[LDA] Al2CTe (space group R3m), (11-20) surface, 10.8 Å film (remark: doubtful: it includes the strain energy of another functional's geometry): surface energy per unit area = 0.6 J/m^2
[SCAN] beta-GaAlO₃, (001) slab, 11.0 Å film (remark: doubtful: it includes the strain energy of another functional's geometry): surface energy per unit area = 2.3 J/m^2